DFT results

Within r²SCAN, Si₂CO₆ (space group R3̄) is found to have a ρ_calc of 2.06 g/cc, an E_compound − E_competing phases of 20 meV per atom and an energy of cohesion of 6.23 eV/atom.
YInW₂N₆ (space group P2₁/c) was studied in r²SCAN, where its ρ_calc equals 7.55 g/cc, its E_compound − E_competing phases equals 46 meV per atom and its energy of cohesion equals 5.85 eV/atom.
TaMoFe₄ (space group P6₃mc) was studied in r²SCAN, where its ρ_calc equals 10.38 g/cc, its E_compound − E_competing phases equals 77 meV per atom, its energy of cohesion equals 5.37 eV/atom and its density of states at the Fermi level equals 0.56 per eV per atom.
Ag₄PtSe₃ (space group P6₃/mmc) was studied in r2SCAN+rVV10, where its ρ_calc equals 9.53 g/cc, its E_compound − E_competing phases equals 169 meV per atom, its energy of cohesion equals 3.41 eV/atom and its density of states at the Fermi level equals 0.18 per eV per atom.
Within r2SCAN+rVV10, HfO(C2O4) (space group I-4m2) is found to have a ρ_calc of 5.24 g/cc, an E_compound − E_competing phases of 389 meV per atom and an energy of cohesion of 6.38 eV/atom.
ScAlSiO₅ (space group P2₁/c) was studied in r²SCAN, where its ρ_calc equals 3.31 g/cc, its E_compound − E_competing phases equals 23 meV per atom and its energy of cohesion equals 6.69 eV/atom.
Ca5Bi6NiO12Cl6 (space group Pm) was studied in r2SCAN+rVV10, where its ρ_calc equals 5.85 g/cc, its E_compound − E_competing phases equals 34 meV per atom and its energy of cohesion equals 4.55 eV/atom.
Within r²SCAN, PaNiAg₄ (space group Pmmn) is found to have a ρ_calc of 11.13 g/cc, an E_compound − E_competing phases of 38 meV per atom, an energy of cohesion of 3.82 eV/atom and a density of states at the Fermi level of 0.50 per eV per atom.
Within r2SCAN+rVV10, NiSe (space group P4/nmm) is found to have a ρ_calc of 6.43 g/cc, an energy of cohesion of 4.07 eV/atom and a density of states at the Fermi level of 0.571 per eV per atom. In experiments on NiSe (phase not stated), the density is 7.2 g/cm³ (300 K) and the cohesive energy is 728 kJ/mol (heats of formation).
RhVS₄ (space group Pc) was studied in r2SCAN+rVV10, where its ρ_calc equals 4.31 g/cc and its energy of cohesion equals 4.61 eV/atom.
MnO₂ (space group Pbcn) was studied in r2SCAN+U, where its ρ_calc equals 5.29 g/cc. As measured, MnO2 (pyrolusite, P42/mnm) has a density of 5.026 g/cm³ (given as specific gravity).
Within r²SCAN, CrNb5O6 (space group P4/mmm) is found to have a ρ_calc of 6.97 g/cc, an E_compound − E_competing phases of 51 meV per atom, an energy of cohesion of 6.53 eV/atom and a density of states at the Fermi level of 0.34 per eV per atom.
Within r²SCAN, Lu₃Co₁₃B₂ (space group Cmmm) is found to have a ρ_calc of 9.68 g/cc, an E_compound − E_competing phases of 45 meV per atom, an energy of cohesion of 5.01 eV/atom and a density of states at the Fermi level of 0.88 per eV per atom.
Co3TiS5 (space group C2/m) was studied in r2SCAN+rVV10, where its ρ_calc equals 4.71 g/cc, its E_compound − E_competing phases equals 32 meV per atom, its energy of cohesion equals 4.75 eV/atom and its density of states at the Fermi level equals 0.28 per eV per atom.
Within GGA-PBEsol, La2FeGa6 (space group Fm-3m) is found to have a ρ_calc of 7.26 g/cc, an E_compound − E_competing phases of 14 meV per atom and a density of states at the Fermi level of 0.45 per eV per atom.
Ge3TaSb23Se43 (space group R3) was studied in r2SCAN+rVV10, where its ρ_calc equals 4.66 g/cc, its E_compound − E_competing phases equals 92 meV per atom and its energy of cohesion equals 3.10 eV/atom.
Within r2SCAN+U, VWO₄ (space group Cmmm) is found to have a ρ_calc of 7.57 g/cc and an E_compound − E_competing phases of -20 meV per atom.
ordered V₃In₀.₅Ga₀.₅ (space group Pm3̄) was studied in r²SCAN, where its ρ_calc equals 6.79 g/cc, its E_compound − E_competing phases equals 65 meV per atom, its energy of cohesion equals 4.26 eV/atom and its density of states at the Fermi level equals 0.66 per eV per atom.
BaGa5Si3 (space group P1) was studied in r²SCAN, where its ρ_calc equals 4.90 g/cc, its E_compound − E_competing phases equals 42 meV per atom, its energy of cohesion equals 3.60 eV/atom and its density of states at the Fermi level equals 0.17 per eV per atom.
Zn₃Sc₂N₄ (space group P3m1) was studied in r²SCAN, where its ρ_calc equals 5.55 g/cc, its E_compound − E_competing phases equals 1 meV per atom and its energy of cohesion equals 4.50 eV/atom.
Within r²SCAN, Ca2Gd2O5 (space group Cmcm) is found to have a ρ_calc of 6.00 g/cc, an E_compound − E_competing phases of 68 meV per atom and an energy of cohesion of 6.37 eV/atom.
K₄Ti₅(CN₂)₁₀ (space group C2/m) was studied in r²SCAN, where its ρ_calc equals 2.63 g/cc, its energy of cohesion equals 5.58 eV/atom and its density of states at the Fermi level equals 0.262 per eV per atom.
Ti2OSe2 (space group P63/m) was studied in r2SCAN+rVV10, where its ρ_calc equals 5.01 g/cc, its E_compound − E_competing phases equals 47 meV per atom, its energy of cohesion equals 5.57 eV/atom and its density of states at the Fermi level equals 0.29 per eV per atom.
Within r2SCAN+U+rVV10, Fe₂OCl₄ (space group C2/m) is found to have a ρ_calc of 3.13 g/cc and an E_compound − E_competing phases of 67 meV per atom.
Na₂MgPb (space group P4/nmm) was studied in r²SCAN, where its ρ_calc equals 4.55 g/cc, its E_compound − E_competing phases equals 18 meV per atom, its energy of cohesion equals 1.91 eV/atom and its density of states at the Fermi level equals 0.03 per eV per atom.
La₂Zn₂BN₃ (space group C2/m) was studied in r²SCAN, where its ρ_calc equals 5.91 g/cc, its E_compound − E_competing phases equals 70 meV per atom, its energy of cohesion equals 5.05 eV/atom and its density of states at the Fermi level equals 0.07 per eV per atom.
V2MoO7 (space group P21) was studied in r2SCAN+U+rVV10, where its ρ_calc equals 4.90 g/cc and its E_compound − E_competing phases equals 18 meV per atom.
MnAlZrO₅ (space group Cc) was studied in r2SCAN+U, where its ρ_calc equals 5.12 g/cc, its E_compound − E_competing phases equals 63 meV per atom and its density of states at the Fermi level equals 0.04 per eV per atom.
Within r²SCAN, Y₂In₃N₅ (space group P3m1) is found to have a ρ_calc of 6.45 g/cc, an E_compound − E_competing phases of 28 meV per atom, an energy of cohesion of 4.75 eV/atom and a density of states at the Fermi level of 0.09 per eV per atom.
Within r2SCAN+rVV10, CuP₃ (space group P4̄m2) (NM calculation) is found to have a ρ_calc of 3.81 g/cc, an energy of cohesion of 3.70 eV/atom and a density of states at the Fermi level of 0.339 per eV per atom.
Within r²SCAN, ZrOS (space group Pnma) is found to have a ρ_calc of 5.20 g/cc, an E_compound − E_competing phases of 128 meV per atom and an energy of cohesion of 6.50 eV/atom. In experiments on ZrOS (phase not stated), the density is 4.87 g/cm³.
Fe₅In₃O₁₂ (space group P3̄1m) was studied in r2SCAN+U, where its ρ_calc equals 5.87 g/cc and its E_compound − E_competing phases equals 35 meV per atom.